First-principles data

At the r2SCAN level, Ta2Pt (P4/nmm) shows a near-Fermi-level density of states (DOS, window half-width ≈ 0.4 eV) of 0.747 states/eV per atom and a maximum phonon frequency at Γ (simulation cell) of 186.4 cm⁻¹.